Calculated properties

We ran HISS on trigonal Pb$_{5}$SnS$_{4}$Se$_{2}$ (P$\bar{3}$m1, no. 164) and found that its volume is 26.9 Å³/atom.

We ran SCAN on rhombohedral CsRbK$_{2}$BeAs$_{2}$ (R3m, no. 160) and found that its volume is 37.8 Å³/atom.

When GePb2Te3 (P-3m1) (at 2 GPa) is calculated with optB88-vdW, the volume is 31.2 Å³/atom.

When tetragonal Cs$_{2}$SrF$_{4}$ (I4/mmm, no. 139) (+0.5% isotropic strain within the (001) plane) is calculated with PBEsol+D3(BJ), the volume is 22.2 Å³/atom.